Ca3Mg7Cu2 in R-3m
functional: r2SCAN meta-GGA
average Bader volume of Ca: 17.9 Å³
average Bader volume of Mg: 20.8 Å³
average Bader volume of Cu: 48.7 Å³

Ni4Pt2Ge in P1
functional: r2SCAN meta-GGA
number of 3d electrons per nickel atom in filled states: 8.8
normalized first moment of the occupied Ni 3d projected density of states about E_F: -2.02 eV
number of 5d electrons per platinum atom in filled states: 9.0
normalized first moment of the occupied Pt 5d projected density of states about E_F: -3.91 eV
number of 4s electrons per germanium atom in filled states: 1.5
normalized first moment of the occupied Ge 4s projected density of states about E_F: -9.85 eV

orthorhombic Au14InGe (gold indium germanide) in Amm2
functional: r2SCAN meta-GGA
DOS at E_F with SOC: 0.27 per eV per atom

tetragonal Ba-Mg-In compound BaMg2In2 in P4/nmm
functional: r2SCAN meta-GGA
average volume per atom: 29.9 A^3/atom

monoclinic Ca-Zn-Ga compound Ca8ZnGa2 in C2/m
functional: r2SCAN meta-GGA
real dielectric function ε_1(633 nm): -5.6
imaginary part of the dielectric function at 633 nm: 12

RbKNpBr6 in P-31c
functional: r2SCAN+rVV10
electron effective mass m_e* along the c direction: 31 mₑ

Sc5Ni4Al in P4/mmm
functional: r2SCAN meta-GGA
average interband ε₂ between 800 and 2500 nm: 20

orthorhombic CsAmMo2O8 (cesium americium molybdenum oxide) in Pccm
functional: r2SCAN meta-GGA
n-type DOS effective mass: 8.1 mₑ
effective conduction band density of states (300 K): 5.8e+20 cm^-3
energy separation to the next conduction band of the same spin: 1.51 eV
hole density-of-states effective mass: 24 mₑ
valence band effective density of states N_v at 300 K: 3e+21 cm^-3
spacing between the uppermost valence band and the next one of like spin: 0.00 eV

C13H11NS2 in P-1
functional: r2SCAN+rVV10
ΔE_f: 0.10 eV atom⁻¹

YPd5Sn in P4/mmm
functional: r2SCAN meta-GGA
unscreened Drude plasma frequency ħω_p: 4.01 eV
minimum unscreened ħω_p over polarizations: 3.78 eV
interband threshold energy E_ib: 0.31 eV
Q_LSP (−ε′/ε″) at 633 nm: 0.01
solar absorptance at zero transmittance: 45 %
daylight transmission at 10 nm thickness: 19 %

triclinic C8H20N6O4S2 in P-1
functional: HSE06 hybrid DFT
calculated smallest direct gap: 4.31 eV
calculated band gap with SOC: 4.24 eV

hexagonal Ti10In3Sb3 (titanium indium antimonide) in P-62m
functional: r2SCAN meta-GGA
V_zz(In): 10.9 ×10²¹ V/m²
EFG asymmetry parameter η at the In site: 0.76
absolute value of the nuclear quadrupole coupling constant of indium: 204 MHz
highest pure quadrupole resonance frequency of indium: 32.4 MHz
V_zz(Sb): -10.8 ×10²¹ V/m²
EFG asymmetry parameter η at the Sb site: 0.86